Computed values

Compound & Space group & System & Method & Remark & Interaction energy of the pair (negative for attraction) [eV] \\
\hline
Pb5 S4 Se4 Sn2 Tl1 & P1 & middle one of the dopant pairs & vdW-DF-cx & doubtful: it includes the strain energy of another functional's geometry & 0.163 \\